First-principles data

Zr4SnPN2 in P-6m2 was studied in HSE12s, where its electronic DOS in a window of about ±0.2 eV centered on the Fermi energy equals 0.279 states/eV per atom.

The (010) surface of GaAl4P4As in Cm (7.8 Å film) was studied in LAK (remark: doubtful: it includes the strain energy of another functional's geometry), where its specific surface energy equals 0.99 J m⁻².

the Nb8Mn(100) surface in I4/mmm (9.7 Å film) was studied in optPBE-vdW, where its WF equals 3.93 eV.

Within DFT (r2SCAN), InAl8 in I4/mmm is found to have an atomic volume of 17.0 Å³/atom.

Within HSE12s, RuNi2Cu2Al5 in Amm2 is found to have an atomic volume of 12.5 Å³/atom.

Cr substituting for Cu in AgCu2BiF8 in I422 (1 in 4) was studied in HISS (remark: doubtful), where its calculated largest energy gap near the Fermi level equals 3.112 eV.

Within hybrid DFT (HSE06), SnHg3Se4 in I-42m is found to have a calculated direct band gap of 1.583 eV and a direction-averaged hole mass mh (harmonic mean) of 0.708 mₑ.

Within MACE-MPA-0 (machine-learned potential), ordered Hf0.5Ti0.5Se2 in Imma is found to have a polycrystalline shear modulus in the Voigt-Reuss-Hill approximation of 21.50 GPa, a Young's modulus (Voigt–Reuss–Hill average) of 52.76 GPa, a polycrystalline Poisson's ratio ν (Hill average) of 0.227, an aggregate compressional wave velocity VP of 3.160 km s⁻¹, a transverse sound velocity vt of the polycrystalline aggregate of 1.878 km s⁻¹ and a Debye temperature derived from elastic moduli of 212.8 K.

Na3Tl2Br5 in C2/m was studied in hybrid DFT (HSE06), where its a-axis length equals 15.74 angstrom, its unit-cell edge length b equals 4.440 angstrom, its length of lattice vector c equals 11.28 angstrom, its crystallographic density Dx equals 4.539 g/cm³, its mean nearest-neighbor separation equals 2.995 angstrom and its lattice parameter β (conventional cell) equals 125.5 °.

the BaCuBi(110) surface in I4_1md (6.6 Å film) was studied in DFT (r2SCAN), where its electron affinity (EA) equals 2.83 eV.

Within TM, a neutral Tl vacancy in TlAsTe2 in R3m (28-atom cell) is found to have a calculated largest energy gap near the Fermi level of 0.609 eV and a calculated HOMO-LUMO gap of 0.000 eV. In experiments on undoped TlAsTe2 (amorphous), the optical gap is 0.62 eV (300 K).

the Ti2Ge(11-20) surface in P6_3/mmc (13.4 Å film) was studied in r2SCAN-L (remark: doubtful: it includes the strain energy of another functional's geometry), where its specific surface energy equals 1.62 J m⁻².

Within hybrid DFT (HSE06), a neutral Zr vacancy defect in Zr2RuGa8 in P4/mmm (44-atom cell, from the pure elements) (remark: doubtful: it includes the strain energy of another functional's geometry) is found to have a defect formation energy of 2.07 eV.

Within MGGAC, a sheet of Ag2CrBr6 in R-3 (1 layer) is found to have an electronic DOS in a window of about ±0.2 eV centered on the Fermi energy of 0.723 states/eV per atom, a spin polarization near the Fermi level of 70.82 % and a largest atomic spin magnetic moment of 3.026 Bohr magnetons.

An Au-on-Hf substitution in HfNi2Si2 in I4/mmm (1 in 5) was studied in r2SCAN+SOC (remark: doubtful: it includes the strain energy of another functional's geometry), where its ΔE_sub equals 4.16 eV.

Within hybrid DFT (HSE06), the Zr2V3Ir(10-10) surface in P6_3/mmc (8.9 Å film) is found to have a WF of 3.46 eV.